With r2SCAN, we obtain for Au2InGa2 (P63/mmc) a Drude plasma frequency of 6.44 eV, a root-mean-square Fermi velocity of 9.96 ×10⁵ m/s, a ρ_0 × λ of 12.6 ×10⁻¹⁶ Ω m², a smallest intraband plasma frequency of 4.53 eV, a maximum Drude plasma frequency of 7.21 eV and a product of bulk resistivity and mean free path (ρ_0λ) along the optimal axis of 10.2 ×10⁻¹⁶ Ω m².

Calculations on Sr6InSi2 (Immm) with r2SCAN yield a Drude plasma frequency of 1.95 eV, a root-mean-square Fermi velocity of 2.97 ×10⁵ m/s, a ρ_0 × λ of 52.1 ×10⁻¹⁶ Ω m², a smallest intraband plasma frequency of 0.77 eV, a maximum Drude plasma frequency of 2.66 eV and a product of bulk resistivity and mean free path (ρ_0λ) along the optimal axis of 36.2 ×10⁻¹⁶ Ω m².

With r2SCAN, we obtain for Ir4HfY3 (P4/mmm) a Drude plasma frequency of 3.86 eV, a root-mean-square Fermi velocity of 5.36 ×10⁵ m/s, a ρ_0 × λ of 20.7 ×10⁻¹⁶ Ω m², a smallest intraband plasma frequency of 2.53 eV, a maximum Drude plasma frequency of 5.64 eV and a product of bulk resistivity and mean free path (ρ_0λ) along the optimal axis of 11.0 ×10⁻¹⁶ Ω m².

Calculations on MgRh3In3 (R-3m) with r2SCAN yield a Drude plasma frequency of 3.86 eV, a root-mean-square Fermi velocity of 5.28 ×10⁵ m/s, a ρ_0 × λ of 19.2 ×10⁻¹⁶ Ω m², a smallest intraband plasma frequency of 3.80 eV, a maximum Drude plasma frequency of 3.97 eV and a product of bulk resistivity and mean free path (ρ_0λ) along the optimal axis of 18.0 ×10⁻¹⁶ Ω m².

Calculations on Os2Ca2Ge2C (C2/m) with r2SCAN yield a Drude plasma frequency of 3.42 eV, a root-mean-square Fermi velocity of 4.95 ×10⁵ m/s, a ρ_0 × λ of 22.2 ×10⁻¹⁶ Ω m², a smallest intraband plasma frequency of 1.97 eV, a maximum Drude plasma frequency of 4.51 eV and a product of bulk resistivity and mean free path (ρ_0λ) along the optimal axis of 13.3 ×10⁻¹⁶ Ω m².

Calculations on GaNiV2 (Immm) with r2SCAN yield a Drude plasma frequency of 3.78 eV, a root-mean-square Fermi velocity of 3.29 ×10⁵ m/s, a ρ_0 × λ of 12.6 ×10⁻¹⁶ Ω m², a smallest intraband plasma frequency of 2.47 eV, a maximum Drude plasma frequency of 4.69 eV and a product of bulk resistivity and mean free path (ρ_0λ) along the optimal axis of 8.17 ×10⁻¹⁶ Ω m².

Calculations on GaCu3Ge (Pmmn) with r2SCAN yield a Drude plasma frequency of 6.71 eV, a root-mean-square Fermi velocity of 9.50 ×10⁵ m/s, a ρ_0 × λ of 10.8 ×10⁻¹⁶ Ω m², a smallest intraband plasma frequency of 5.90 eV, a maximum Drude plasma frequency of 7.19 eV and a product of bulk resistivity and mean free path (ρ_0λ) along the optimal axis of 9.70 ×10⁻¹⁶ Ω m².

With r2SCAN, we obtain for Cu13As2 (P-1) a Drude plasma frequency of 5.10 eV, a root-mean-square Fermi velocity of 6.63 ×10⁵ m/s, a ρ_0 × λ of 13.2 ×10⁻¹⁶ Ω m², a smallest intraband plasma frequency of 4.59 eV, a maximum Drude plasma frequency of 5.42 eV and a product of bulk resistivity and mean free path (ρ_0λ) along the optimal axis of 12.0 ×10⁻¹⁶ Ω m².

With r2SCAN, we obtain for YGe2 (Cmmm) a Drude plasma frequency of 4.82 eV, a root-mean-square Fermi velocity of 7.01 ×10⁵ m/s, a ρ_0 × λ of 16.4 ×10⁻¹⁶ Ω m², a smallest intraband plasma frequency of 2.57 eV, a maximum Drude plasma frequency of 5.65 eV and a product of bulk resistivity and mean free path (ρ_0λ) along the optimal axis of 12.3 ×10⁻¹⁶ Ω m².

Calculations on RhAgNaF6 (P42nm) with r2SCAN yield a Drude plasma frequency of 0.49 eV, a root-mean-square Fermi velocity of 0.66 ×10⁵ m/s, a ρ_0 × λ of 168 ×10⁻¹⁶ Ω m², a smallest intraband plasma frequency of 0.46 eV, a maximum Drude plasma frequency of 0.50 eV and a product of bulk resistivity and mean free path (ρ_0λ) along the optimal axis of 142 ×10⁻¹⁶ Ω m².

With r2SCAN, we obtain for Cu14PdSi (Amm2) a Drude plasma frequency of 5.59 eV, a root-mean-square Fermi velocity of 6.66 ×10⁵ m/s, a ρ_0 × λ of 11.3 ×10⁻¹⁶ Ω m², a smallest intraband plasma frequency of 5.50 eV, a maximum Drude plasma frequency of 5.67 eV and a product of bulk resistivity and mean free path (ρ_0λ) along the optimal axis of 11.1 ×10⁻¹⁶ Ω m².

Calculations on LaZnAl2 (Pnma) with r2SCAN yield a Drude plasma frequency of 3.58 eV, a root-mean-square Fermi velocity of 4.73 ×10⁵ m/s, a ρ_0 × λ of 19.3 ×10⁻¹⁶ Ω m², a smallest intraband plasma frequency of 3.22 eV, a maximum Drude plasma frequency of 4.10 eV and a product of bulk resistivity and mean free path (ρ_0λ) along the optimal axis of 15.1 ×10⁻¹⁶ Ω m².

With r2SCAN, we obtain for Ga4Au5Sr2 (Fmmm) a Drude plasma frequency of 4.38 eV, a root-mean-square Fermi velocity of 6.44 ×10⁵ m/s, a ρ_0 × λ of 17.8 ×10⁻¹⁶ Ω m², a smallest intraband plasma frequency of 3.48 eV, a maximum Drude plasma frequency of 5.35 eV and a product of bulk resistivity and mean free path (ρ_0λ) along the optimal axis of 13.1 ×10⁻¹⁶ Ω m².

Calculations on Nb2CuTe4 (Pm) with r2SCAN yield a Drude plasma frequency of 2.13 eV, a root-mean-square Fermi velocity of 3.11 ×10⁵ m/s, a ρ_0 × λ of 37.0 ×10⁻¹⁶ Ω m², a smallest intraband plasma frequency of 1.24 eV, a maximum Drude plasma frequency of 2.98 eV and a product of bulk resistivity and mean free path (ρ_0λ) along the optimal axis of 20.9 ×10⁻¹⁶ Ω m².

With r2SCAN, we obtain for ordered Ti3Ga0.75Al0.25 (P4/mmm) a Drude plasma frequency of 2.78 eV, a root-mean-square Fermi velocity of 2.35 ×10⁵ m/s, a ρ_0 × λ of 16.0 ×10⁻¹⁶ Ω m², a smallest intraband plasma frequency of 2.67 eV, a maximum Drude plasma frequency of 2.98 eV and a product of bulk resistivity and mean free path (ρ_0λ) along the optimal axis of 14.4 ×10⁻¹⁶ Ω m².

Calculations on Rh7Ir2 (P-31m) with r2SCAN yield a Drude plasma frequency of 7.87 eV, a root-mean-square Fermi velocity of 5.38 ×10⁵ m/s, a ρ_0 × λ of 4.58 ×10⁻¹⁶ Ω m², a smallest intraband plasma frequency of 7.75 eV, a maximum Drude plasma frequency of 7.93 eV and a product of bulk resistivity and mean free path (ρ_0λ) along the optimal axis of 4.49 ×10⁻¹⁶ Ω m².

Calculations on Pd2ZrMg2 (Cmmm) with r2SCAN yield a Drude plasma frequency of 5.75 eV, a root-mean-square Fermi velocity of 5.98 ×10⁵ m/s, a ρ_0 × λ of 9.89 ×10⁻¹⁶ Ω m², a smallest intraband plasma frequency of 5.39 eV, a maximum Drude plasma frequency of 6.14 eV and a product of bulk resistivity and mean free path (ρ_0λ) along the optimal axis of 9.08 ×10⁻¹⁶ Ω m².

With r2SCAN, we obtain for Ga9Mg2Sr3 (Immm) a Drude plasma frequency of 4.05 eV, a root-mean-square Fermi velocity of 6.19 ×10⁵ m/s, a ρ_0 × λ of 20.2 ×10⁻¹⁶ Ω m², a smallest intraband plasma frequency of 3.42 eV, a maximum Drude plasma frequency of 4.79 eV and a product of bulk resistivity and mean free path (ρ_0λ) along the optimal axis of 16.0 ×10⁻¹⁶ Ω m².

Calculations on Pd3RhZr8 (P4/mmm) with r2SCAN yield a Drude plasma frequency of 3.86 eV, a root-mean-square Fermi velocity of 4.07 ×10⁵ m/s, a ρ_0 × λ of 14.5 ×10⁻¹⁶ Ω m², a smallest intraband plasma frequency of 2.66 eV, a maximum Drude plasma frequency of 4.33 eV and a product of bulk resistivity and mean free path (ρ_0λ) along the optimal axis of 11.9 ×10⁻¹⁶ Ω m².

With r2SCAN, we obtain for Y2ZnGa8 (P4/mmm) a Drude plasma frequency of 5.69 eV, a root-mean-square Fermi velocity of 8.20 ×10⁵ m/s, a ρ_0 × λ of 13.4 ×10⁻¹⁶ Ω m², a smallest intraband plasma frequency of 4.96 eV, a maximum Drude plasma frequency of 6.02 eV and a product of bulk resistivity and mean free path (ρ_0λ) along the optimal axis of 12.4 ×10⁻¹⁶ Ω m².

With r2SCAN, we obtain for Ta2CrMn (Fm-3m) a Drude plasma frequency of 5.29 eV, a root-mean-square Fermi velocity of 5.02 ×10⁵ m/s, a ρ_0 × λ of 10.2 ×10⁻¹⁶ Ω m² and a charge-current spin polarization P_j of -53 %.

Calculations on ZrAu2Zn2 (Cmcm) with r2SCAN yield a Drude plasma frequency of 4.38 eV, a root-mean-square Fermi velocity of 6.47 ×10⁵ m/s, a ρ_0 × λ of 17.8 ×10⁻¹⁶ Ω m², a smallest intraband plasma frequency of 3.19 eV, a maximum Drude plasma frequency of 5.21 eV and a product of bulk resistivity and mean free path (ρ_0λ) along the optimal axis of 13.4 ×10⁻¹⁶ Ω m².

Calculations on CrRu3P2 (Pmc21) with r2SCAN yield a Drude plasma frequency of 1.52 eV, a root-mean-square Fermi velocity of 1.43 ×10⁵ m/s, a ρ_0 × λ of 32.8 ×10⁻¹⁶ Ω m², a smallest intraband plasma frequency of 1.19 eV, a maximum Drude plasma frequency of 1.68 eV and a product of bulk resistivity and mean free path (ρ_0λ) along the optimal axis of 27.8 ×10⁻¹⁶ Ω m².

With r2SCAN, we obtain for Tb2Ir3Ge5 (Ibam) a Drude plasma frequency of 2.52 eV, a root-mean-square Fermi velocity of 3.56 ×10⁵ m/s, a ρ_0 × λ of 30.9 ×10⁻¹⁶ Ω m², a smallest intraband plasma frequency of 2.47 eV, a maximum Drude plasma frequency of 2.61 eV and a product of bulk resistivity and mean free path (ρ_0λ) along the optimal axis of 29.2 ×10⁻¹⁶ Ω m².